Computed values

At the HSE06@PBE level, Mg₂ZnO₃ (space group I4/mmm, no. 139) (-0.5% equibiaxial strain in (100)) shows a calculated band gap of 4.39 eV.
According to r²SCAN, TiMoPd₄ (space group C2/m, no. 12) has a lowest optical phonon at the zone centre (negative if imaginary) of 111.0 cm⁻¹.
According to GGA-PBEsol, LaPd₃B (space group Pm-3m, no. 221) (lattice fixed to that of YbPd₃B) (remark: doubtful) has a density of states within about 0.2 eV of the Fermi level of 0.882 states/eV per atom.
At the HSE06+BSE level, K₂Zr₂O₅ (space group C2/m, no. 12) shows a binding energy of the lowest direct exciton of 1.055 eV, a reflectance at 589 nm of 8.615 % and a refractive index at 589 nm of 1.831.
At the PET-OMat-S (machine-learned potential) level, ordered KZn₀.₅Cd₀.₅As (space group P-4m2, no. 115) shows a formation energy of -0.40 eV per atom.
At the r²SCAN level, HfMo₂SnS₈ (space group P2/m, no. 10) (pressure: 4 GPa) shows a calculated band gap of 0.00 eV.
According to r²SCAN, Na2Ni3O4 (space group Immm) has a hole mass (harmonic mean over directions) of 1.104 m_e.
At the r²SCAN+D3(BJ) level, C₁₂H₁₆NiO₂Se₈ (space group P-1, no. 2) (lattice fixed to that of C₁₂H₁₆NiO₂S₈) (remark: doubtful) shows a hole mass (harmonic mean over directions) of 1.873 m_e.
At the GGA-PBEsol level, Ta₄Pd (space group I4/m, no. 87) shows a lowest optical phonon at the zone centre (negative if imaginary) of 122.2 cm⁻¹.
According to PBE0, ordered Sc₀.₂₅Ga₀.₅Al₀.₂₅N (space group Pm, no. 6) (pressure: 6 GPa) has a calculated band gap of 4.96 eV.
At the rev-vdW-DF2 level, TiZr₂SSe₅ (space group P3m1, no. 156) shows a formation energy of -1.34 eV per atom.
According to HSE06+D3, ordered GaTe₀.₂₅Se₀.₇₅ (space group Cm, no. 8) has a calculated band gap of 1.64 eV.